Computed values

We ran GGA-PBEsol on SiCO4 (#20) ([001] axis strained uniaxially by -2.4%) and found that its directional harmonic mean hole mass ⟨1/m_h*⟩⁻¹ is 1.905 m_e, its total energy per atom referenced to zero strain is 2.168 meV atom⁻¹ and its axial stress under uniaxial loading (tensile positive) is -2.371 GPa. When pyrite-type HAlO2 ([001] axis strained uniaxially by +1.6%) is calculated with DFT-LDA, the directional harmonic mean hole mass ⟨1/m_h*⟩⁻¹ is 1.079 m_e.